Computed values

| Compound | Symmetry | Theory | Remark | Result |
|---|---|---|---|---|
| Si3Ge2Sn | Imm2, #44 | PET-MAD-S 1.6 (machine-learned potential) | - | GH 40.64 GPa; Young's modulus (Voigt–Reuss–Hill average) 102.1 GPa; Poisson's ratio (Voigt–Reuss–Hill average) 0.257; empirical Vickers hardness estimate 6.136 GPa; aggregate compressional wave velocity VP 5.474 km s⁻¹; transverse wave speed cT in a polycrystalline solid 3.132 km s⁻¹ |
| Zn3CdP8 | C222, #21 | PET-OMAD-S (machine-learned potential) | - | GH 33.01 GPa; Young's modulus (Voigt–Reuss–Hill average) 83.16 GPa; maximum zone-centre vibrational frequency of the computational cell 458.8 cm⁻¹; mixing energy relative to CdP2 and ZnP2 in the I4122 structure 4.385 meV per atom; Poisson's ratio (Voigt–Reuss–Hill average) 0.260; aggregate compressional wave velocity VP 4.996 km s⁻¹ |
| Hf4ZrC4N | Imm2, #44 | PET-MAD-S 1.6 (machine-learned potential) | - | GH 169.9 GPa; Young's modulus (Voigt–Reuss–Hill average) 405.1 GPa; maximum zone-centre vibrational frequency of the computational cell 624.6 cm⁻¹; mixing energy relative to Hf4ZrN5 and Hf4ZrC5 in the Immm structure -53.44 meV per atom; Poisson's ratio (Voigt–Reuss–Hill average) 0.192; aggregate compressional wave velocity VP 6.212 km s⁻¹ |
| MgCdZn2O4 | Amm2 | PBE | - | GH 29.36 GPa; Young's modulus (Voigt–Reuss–Hill average) 80.50 GPa |
| Cd4Te3Se | P-43m | bond-order (force field) | - | GH 17.70 GPa; Young's modulus (Voigt–Reuss–Hill average) 46.35 GPa; mixing energy relative to CdTe and CdSe in the F-43m structure 9.449 meV per atom; Poisson's ratio (Voigt–Reuss–Hill average) 0.309; aggregate compressional wave velocity VP 3.307 km s⁻¹; transverse wave speed cT in a polycrystalline solid 1.739 km s⁻¹ |
| NaAgAu2F8 | I422, #97 | PBEsol+D3(BJ) | - | GH 17.20 GPa; Young's modulus (Voigt–Reuss–Hill average) 46.12 GPa; maximum zone-centre vibrational frequency of the computational cell 547.7 cm⁻¹; Poisson's ratio (Voigt–Reuss–Hill average) 0.341; aggregate compressional wave velocity VP 3.230 km s⁻¹; transverse wave speed cT in a polycrystalline solid 1.587 km s⁻¹ |
| In2Ga3P5 | Cm, #8 | PET-MAD-S 1.6 (machine-learned potential) | - | GH 41.77 GPa; Young's modulus (Voigt–Reuss–Hill average) 105.1 GPa; Poisson's ratio (Voigt–Reuss–Hill average) 0.258; empirical Vickers hardness estimate 6.307 GPa; aggregate compressional wave velocity VP 5.383 km s⁻¹; transverse wave speed cT in a polycrystalline solid 3.073 km s⁻¹ |
| Y2Sc2Si3 | P-6m2, #187 | r2SCAN | - | GH 25.74 GPa; Young's modulus (Voigt–Reuss–Hill average) 68.21 GPa; C11 109.5 GPa; C12 64.66 GPa; C13 43.54 GPa; C33 78.78 GPa |
| SrCaZn4P4 | C2/m, #12 | PET-OMat-S (machine-learned potential) | - | GH 41.49 GPa; Young's modulus (Voigt–Reuss–Hill average) 102.1 GPa; maximum zone-centre vibrational frequency of the computational cell 307.2 cm⁻¹; mixing energy relative to CaZn2P2 and SrZn2P2 in the P-3m1 structure 5.481 meV per atom; Poisson's ratio (Voigt–Reuss–Hill average) 0.231; aggregate compressional wave velocity VP 5.301 km s⁻¹ |
| ZrWC | P3m1, #156 | PET-MAD-S 1.6 (machine-learned potential) | - | GH 57.67 GPa; Young's modulus (Voigt–Reuss–Hill average) 158.4 GPa; C11 377.1 GPa; C12 107.6 GPa; C13 132.7 GPa; C33 378.8 GPa |
| MnNiTiO4 | Imma | SevenNet-0 (machine-learned potential) | not the ground state | GH 50.20 GPa; Young's modulus (Voigt–Reuss–Hill average) 135.7 GPa; maximum zone-centre vibrational frequency of the computational cell 710.9 cm⁻¹; mixing energy relative to Ni2TiO4 and Mn2TiO4 in the Fd-3m structure 7.367 meV per atom; Poisson's ratio (Voigt–Reuss–Hill average) 0.351; aggregate compressional wave velocity VP 6.798 km s⁻¹ |
| Ba4Mg2In2SiGe3 | Fmm2, #42 | PET-MAD-S 1.6 (machine-learned potential) | - | GH 28.11 GPa; Young's modulus (Voigt–Reuss–Hill average) 67.68 GPa; maximum zone-centre vibrational frequency of the computational cell 341.6 cm⁻¹; mixing energy relative to Ba2MgInGe2 and Ba2MgInSi2 in the Pmm2 structure 1.191 meV per atom |